Calculated properties

Mo9PtRuCu in P4mm by PBEsol → density of states within about 0.4 eV of the Fermi level 0.872 states/eV per atom